DFT results

With DFT (PBE), we obtain for trigonal B₃PSb₂ (#156) (+1% biaxial strain in the (0001) plane) a calculated lowest direct band-gap energy E_dir of 0.834 eV.

With DFT-LDA, we obtain for rhombohedral ordered AgTa₀.₅Nb₀.₅O₃ (#148) a volume of 11.6 Å3/atom.